Simulation summary

Cu2HgSnSe2STe (#8) was studied in HISS, where its excess enthalpy over a mechanical mixture of Cm Cu2HgSnSe3Te and Cm Cu2HgSnS3Te equals -3.055 meV/atom.